Simulation summary

According to rev-vdW-DF2, a free-standing 2D crystal of monoclinic Se4SnTi (space group #12) (3-layer) has a density of states within about 0.2 eV of the Fermi energy of 0.318 states/eV per atom. At the DFT-r2SCAN level, the (001) β-BMo surface (space group #63) (9.2 Å thick film) shows a density of states within about 0.2 eV of the Fermi energy of 0.597 states/eV per atom.